At the HSE level, the zirconium-hydrogen pair (Zr_Al–Hᵢ) in corundum (Al₂O₃) (charge -1, spin 1/2, about C1 symmetry) shows a sum of Al atomic spin populations of 0.04 electrons, a sum of H atomic spin populations of 0.05 electrons, a sum of O atomic spin populations of 0.25 electrons and a sum of Zr atomic spin populations of 0.65 electrons.
At the PBEsol on HSE06 geometries level, the germanium-oxygen pair (GeAl–ON) in AlN (charge -1, spin 1/2, about C1 symmetry) (remark: this charge is never the stable one) shows a sum of Al atomic spin populations of 0.32 electrons, a sum of Ge atomic spin populations of 0.31 electrons, a sum of N atomic spin populations of 0.34 electrons and a sum of O atomic spin populations of 0.03 electrons.